Computed values

HSE06 + transition-state theory with r²SCAN prefactors run on interstitial H in amorphous In-Ga-Zn oxide (In:Ga:Zn = 2:1:2), 161-atom sample no. 6 (remark: a learned potential made the glass; the activation energy is too high, to judge by measurements) finished: log10 diffusion coefficient (cm²/s) of the defect with charge +1 at T = 100 °C = -17.2, log10 diffusion coefficient (cm²/s) of the defect with charge +1 at T = 200 °C = -13.9, log10 diffusion coefficient (cm²/s) of the defect with charge +1 at T = 300 °C = -11.8, log10 diffusion coefficient (cm²/s) of the defect with charge +1 at T = 400 °C = -10.3
r²SCAN + transition-state theory run on H_i in a-In-Hf-Zn-O (In:Hf:Zn = 3:1:2), structure 6, 145 atoms per cell (remark: a learned potential made the glass; the activation energy is too high, to judge by measurements on In-Ga-Zn oxides; corrected for the glass's own relaxation) finished: log₁₀(D / cm² s⁻¹) at 100 °C for EF = E_CBM, including trapping at q = -1 = -23.2, log₁₀(D / cm² s⁻¹) at 200 °C for EF = E_CBM, including trapping at q = -1 = -18.4, log₁₀(D / cm² s⁻¹) at 300 °C for EF = E_CBM, including trapping at q = -1 = -15.4, log₁₀(D / cm² s⁻¹) at 400 °C for EF = E_CBM, including trapping at q = -1 = -13.2
HISS + transition-state theory with r²SCAN prefactors run on interstitial H in amorphous Sn-Zn oxide (Sn:Zn = 1:2), mean over samples (remark: a learned potential made the glass; the activation energy is too high, to judge by measurements on In-Ga-Zn oxides) finished: log₁₀(D / cm² s⁻¹) at 100 °C for EF = E_CBM, including trapping at q = -1 = -20.1, log₁₀(D / cm² s⁻¹) at 200 °C for EF = E_CBM, including trapping at q = -1 = -16.1, log₁₀(D / cm² s⁻¹) at 300 °C for EF = E_CBM, including trapping at q = -1 = -13.4, log₁₀(D / cm² s⁻¹) at 400 °C for EF = E_CBM, including trapping at q = -1 = -11.6
HSE06 + transition-state theory with r²SCAN prefactors run on H interstitial in amorphous In-Sn-O (In:Sn = 5:1), structure 6, 155 atoms per cell (remark: a learned potential made the glass; the activation energy is too high, to judge by measurements on In-Ga-Zn oxides) finished: log10 diffusion coefficient (cm²/s) of the defect with charge +1 at T = 100 °C = -17.1, log10 diffusion coefficient (cm²/s) of the defect with charge +1 at T = 200 °C = -13.7, log10 diffusion coefficient (cm²/s) of the defect with charge +1 at T = 300 °C = -11.5, log10 diffusion coefficient (cm²/s) of the defect with charge +1 at T = 400 °C = -10.0
r²SCAN + transition-state theory run on H_i in a-In-Ga-Zn-O (In:Ga:Zn = 3:1:1), structure 2, 168 atoms per cell (remark: a learned potential made the glass; the activation energy is too high, to judge by measurements) finished: log10 diffusion coefficient (cm²/s) of the defect with charge +1 at T = 100 °C = -17.5, log10 diffusion coefficient (cm²/s) of the defect with charge +1 at T = 200 °C = -14.0, log10 diffusion coefficient (cm²/s) of the defect with charge +1 at T = 300 °C = -11.9, log10 diffusion coefficient (cm²/s) of the defect with charge +1 at T = 400 °C = -10.4
r²SCAN + transition-state theory run on H_i in a-In-W-Zn-O (In:W:Zn = 3:1:2), structure 3, 155 atoms per cell (remark: a learned potential made the glass; the activation energy is too high, to judge by measurements on In-Ga-Zn oxides) finished: log10 diffusion coefficient (cm²/s) of the defect with charge +1 at T = 100 °C = -18.1, log10 diffusion coefficient (cm²/s) of the defect with charge +1 at T = 200 °C = -14.6, log10 diffusion coefficient (cm²/s) of the defect with charge +1 at T = 300 °C = -12.4, log10 diffusion coefficient (cm²/s) of the defect with charge +1 at T = 400 °C = -10.8
DD-PBE0 + transition-state theory with r²SCAN prefactors run on H_i in amorphous InGaZnO₄ generated with a cooling rate of 3 K/ps, structure 1, 168 atoms per cell (remark: a learned potential made the glass; the activation energy is too high, to judge by measurements; corrected for the glass's own relaxation) finished: log10 diffusion coefficient (cm²/s) of the defect with charge +1 at T = 100 °C = -18.8, log10 diffusion coefficient (cm²/s) of the defect with charge +1 at T = 200 °C = -14.9, log10 diffusion coefficient (cm²/s) of the defect with charge +1 at T = 300 °C = -12.4, log10 diffusion coefficient (cm²/s) of the defect with charge +1 at T = 400 °C = -10.6
r²SCAN + transition-state theory run on oxygen vacancy in amorphous In₂O₃, sample-averaged (remark: a learned potential made the glass; not checked against measurements; some of HISS's saddles weren't converged) finished: log10 diffusion coefficient (cm²/s) of the defect with charge +2 at T = 100 °C = -16.5
HSE06 + transition-state theory with r²SCAN prefactors run on hydrogen interstitial (H_i) in amorphous Ga₂O₃, structure 3, 180 atoms per cell (remark: a learned potential made the glass; the activation energy is too high, to judge by measurements) finished: log₁₀(D / cm² s⁻¹) at 100 °C for EF = E_CBM, including trapping at q = -1 = -14.4, log₁₀(D / cm² s⁻¹) at 200 °C for EF = E_CBM, including trapping at q = -1 = -11.8, log₁₀(D / cm² s⁻¹) at 300 °C for EF = E_CBM, including trapping at q = -1 = -10.2, log₁₀(D / cm² s⁻¹) at 400 °C for EF = E_CBM, including trapping at q = -1 = -9.1
DD-PBE0 + transition-state theory with r²SCAN prefactors run on H interstitial in amorphous In-Ga-O (In:Ga = 1:5), structure 2, 180 atoms per cell (remark: a learned potential made the glass; the activation energy is too high, to judge by measurements) finished: log₁₀(D / cm² s⁻¹) at 200 °C for EF = E_CBM, including trapping at q = -1 = -22.6, log₁₀(D / cm² s⁻¹) at 300 °C for EF = E_CBM, including trapping at q = -1 = -18.9, log₁₀(D / cm² s⁻¹) at 400 °C for EF = E_CBM, including trapping at q = -1 = -16.3
HSE06 (relaxed in HSE06) + transition-state theory with r²SCAN prefactors run on V_O in a-Ga-Zn-O (Ga:Zn = 1:1), structure 4, 162 atoms per cell (remark: a learned potential made the glass; not checked against measurements; corrected for the glass's own relaxation) finished: log₁₀(D / cm² s⁻¹) at 100 °C for EF = E_CBM, including trapping at q = 0 = -28.1, log₁₀(D / cm² s⁻¹) at 200 °C for EF = E_CBM, including trapping at q = 0 = -22.0, log₁₀(D / cm² s⁻¹) at 300 °C for EF = E_CBM, including trapping at q = 0 = -18.0, log₁₀(D / cm² s⁻¹) at 400 °C for EF = E_CBM, including trapping at q = 0 = -15.3
HISS + transition-state theory with r²SCAN prefactors run on H interstitial in amorphous In-Hf-O (In:Hf = 5:1), structure 2, 155 atoms per cell (remark: a learned potential made the glass; the activation energy is too high, to judge by measurements on In-Ga-Zn oxides) finished: log10 diffusion coefficient (cm²/s) of the defect with charge +1 at T = 100 °C = -18.2, log10 diffusion coefficient (cm²/s) of the defect with charge +1 at T = 200 °C = -14.5, log10 diffusion coefficient (cm²/s) of the defect with charge +1 at T = 300 °C = -12.1, log10 diffusion coefficient (cm²/s) of the defect with charge +1 at T = 400 °C = -10.4
HSE06 + transition-state theory with r²SCAN prefactors run on H interstitial in amorphous In-Sn-O (In:Sn = 9:1), structure 2, 153 atoms per cell (remark: a learned potential made the glass; the activation energy is too high, to judge by measurements on In-Ga-Zn oxides) finished: log10 diffusion coefficient (cm²/s) of the defect with charge +1 at T = 100 °C = -15.9, log10 diffusion coefficient (cm²/s) of the defect with charge +1 at T = 200 °C = -12.8, log10 diffusion coefficient (cm²/s) of the defect with charge +1 at T = 300 °C = -10.9, log10 diffusion coefficient (cm²/s) of the defect with charge +1 at T = 400 °C = -9.5
HSE06 + transition-state theory with r²SCAN prefactors run on H interstitial in amorphous In-Ga-O (In:Ga = 1:1), structure 1, 180 atoms per cell (remark: a learned potential made the glass; the activation energy is too high, to judge by measurements) finished: log10 diffusion coefficient (cm²/s) of the defect with charge +1 at T = 100 °C = -19.0, log10 diffusion coefficient (cm²/s) of the defect with charge +1 at T = 200 °C = -15.1, log10 diffusion coefficient (cm²/s) of the defect with charge +1 at T = 300 °C = -12.8, log10 diffusion coefficient (cm²/s) of the defect with charge +1 at T = 400 °C = -11.1
r²SCAN + transition-state theory run on interstitial H in amorphous In-Ga-Zn oxide (In:Ga:Zn = 5:1:6), 162-atom sample no. 7 (remark: a learned potential made the glass; the activation energy is too high, to judge by measurements) finished: log₁₀(D / cm² s⁻¹) at 200 °C for EF = E_CBM, including trapping at q = -1 = -12.9
DD-PBE0 + transition-state theory with r²SCAN prefactors run on interstitial H in amorphous In-Zn oxide (In:Zn = 5:1), 174-atom sample no. 4 (remark: a learned potential made the glass; the activation energy is too high, to judge by measurements) finished: log10 diffusion coefficient (cm²/s) of the defect with charge +1 at T = 100 °C = -18.6, log10 diffusion coefficient (cm²/s) of the defect with charge +1 at T = 200 °C = -15.1
r²SCAN + transition-state theory run on H_i in a-In-Ga-Sn-O (In:Ga:Sn = 4:1:1), structure 4, 155 atoms per cell (remark: a learned potential made the glass; the activation energy is too high, to judge by measurements on In-Ga-Zn oxides) finished: log10 diffusion coefficient (cm²/s) of the defect with charge +1 at T = 100 °C = -19.1, log10 diffusion coefficient (cm²/s) of the defect with charge +1 at T = 200 °C = -15.4, log10 diffusion coefficient (cm²/s) of the defect with charge +1 at T = 300 °C = -12.9, log10 diffusion coefficient (cm²/s) of the defect with charge +1 at T = 400 °C = -11.2
DD-PBE0 + transition-state theory with r²SCAN prefactors run on H interstitial in amorphous In-Ga-O (In:Ga = 1:2), structure 8, 180 atoms per cell (remark: a learned potential made the glass; the activation energy is too high, to judge by measurements) finished: log10 diffusion coefficient (cm²/s) of the defect with charge +1 at T = 100 °C = -22.4, log10 diffusion coefficient (cm²/s) of the defect with charge +1 at T = 200 °C = -17.8, log10 diffusion coefficient (cm²/s) of the defect with charge +1 at T = 300 °C = -14.9, log10 diffusion coefficient (cm²/s) of the defect with charge +1 at T = 400 °C = -12.8
DD-PBE0 + transition-state theory with r²SCAN prefactors run on H_i in a-In-Ga-Zn-O (In:Ga:Zn = 2:3:1), structure 6, 174 atoms per cell (remark: a learned potential made the glass; the activation energy is too high, to judge by measurements) finished: log10 diffusion coefficient (cm²/s) of the defect with charge +1 at T = 100 °C = -19.4, log10 diffusion coefficient (cm²/s) of the defect with charge +1 at T = 200 °C = -15.7, log10 diffusion coefficient (cm²/s) of the defect with charge +1 at T = 300 °C = -13.3, log10 diffusion coefficient (cm²/s) of the defect with charge +1 at T = 400 °C = -11.6
HISS + transition-state theory with r²SCAN prefactors run on H interstitial in amorphous Ga-Zn-O (Ga:Zn = 1:2), structure 1, 156 atoms per cell (remark: a learned potential made the glass; the activation energy is too high, to judge by measurements) finished: log₁₀(D / cm² s⁻¹) at 100 °C for EF = E_CBM, including trapping at q = -1 = -20.7, log₁₀(D / cm² s⁻¹) at 200 °C for EF = E_CBM, including trapping at q = -1 = -16.4, log₁₀(D / cm² s⁻¹) at 300 °C for EF = E_CBM, including trapping at q = -1 = -13.5, log₁₀(D / cm² s⁻¹) at 400 °C for EF = E_CBM, including trapping at q = -1 = -11.6